Simulation summary

## a-SiO₂ slab with 4.1 surface OH per nm², benzaldehyde adsorbed, 1.45 nm² cell, gas at 10 Pa
transition-state theory on HSE06-D3(BJ)//r²SCAN+rVV10 results
remark: not checked against measurements; one patch of a glass that a learned potential made; the slab has a lower form
common logarithm of the fraction of sites occupied by the intact molecule at equilibrium at 250 °C, disregarding reactions: -1.5